Calculated properties

| Formula | Space group | Functional | Result |
|---|---|---|---|
| BaSr<sub>2</sub>Ge<sub>3</sub>S<sub>9</sub> | P-1 | r2SCAN+rVV10 | C11 50.0 GPa; C12 13.1 GPa; C13 14.9 GPa; C22 65.5 GPa; C23 18.0 GPa; C33 66.4 GPa |
| CsPrCdSe<sub>3</sub> | Cmcm | r2SCAN+rVV10 | C44 7.2 GPa; C55 22.1 GPa; C66 16.2 GPa |